RbNaNb2Se4 (space group P-3m1, No. 164) by HSE06 with spin-orbit coupling where it matters, at 300 K -> conduction-band DOS effective mass from HSE06 3.80 mₑ
AuAlSnTe4 (space group I-4) by HSE06+D3 -> net magnetic moment μ 0.00 μ_B/atom
Mg2NiGa (space group F-43m, No. 216) by r2SCAN -> absolute reflectance anisotropy between polarizations at 633 nm 0 points
Fe7Ga5Al19 (space group Pm, No. 6), (100)-oriented surface, no spin by r2SCAN (remark: may be polar) -> surface energy 1.56 J/m²
Sr4TiTa3O12 (space group P4/mmm, No. 123) by r2SCAN, from the optical spectrum -> Drude plasma frequency 4.23 eV
Er2VO5 (space group Pnma), temperature: 300 by Boltzmann equation in PET-OMat, on a structure that the potential relaxed and DFT didn't -> average phonon broadening relative to mode frequency at room temperature from the BTE with a machine-learning force field 2.37 %, fractional contribution of the wave-like channel to κph at room temperature from the BTE using a machine-learning potential (MLP) 7.67 %, fraction of the scattering of heat-carrying phonons arising from four-phonon (4ph) processes at room temperature in a Boltzmann transport calculation with a machine learning interatomic potential (MLIP) 3.9 %, thermal-conductivity-weighted median phonon mean free path at room temperature from the BTE with a machine-learning interatomic potential 49.5 nm
delta-tungsten carbide, (11-20)-oriented surface by PBEsol -> vacuum work function 4.71 eV; vs experimental value: WC (P-6m2): work function = 3.6 eV (Richardson constant 2.7 A/cm2K2)
Cs6NiAs2 (space group Cmcm) by r2SCAN -> highest magnetic moment on any atom 0.09 μ_B, volume magnetization μ0M 0.00 T, magnitude of the spin polarisation of the Fermi-level density of states 0.00 %
Tl2SrF4 (space group I4/mmm, No. 139) by rev-vdW-DF2 -> formation energy -2.76 eV atom⁻¹
TmNbO4 (space group C2/c) by r2SCAN -> volume 11.8 Å³/atom
Ac3RhO7 (space group Cmcm) by an independent-particle absorption spectrum (r2SCAN, shifted to HSE06's gap) (remark: by direct transitions alone, 0.16 eV above the indirect gap) -> photon energy at which the absorption coefficient reaches 1 μm⁻¹ 1.28 eV
Cu3HfO4 (space group C2/m, No. 12) by r2SCAN+U -> wavenumber of the most intense infrared absorption band 350 1/cm, integrated intensity of the strongest infrared band 1839 km/mol per formula unit, volume-normalized sum of all IR mode intensities 43.78 km/mol per Å³, relative contribution of the strongest band to the total infrared intensity 40 %, ω_max(Γ) without LO-TO splitting 735 1/cm
Ag5Cd4Ga9Te20 (space group R3) by r2SCAN+rVV10 -> theoretical minimum direct band gap 1.00 eV
B8AsP (space group R3m, No. 160), (01-12)-oriented surface by r2SCAN+rVV10 (remark: may be polar) -> surface energy 2.60 J/m²
Li4Al3NbO8 (space group P63/mmc, No. 194) by r2SCAN -> volume 8.4 Å³/atom
Y3Zn2Al2Ge4As (space group P2/m) by r2SCAN -> modulus of elasticity in shear 51 GPa, E 127 GPa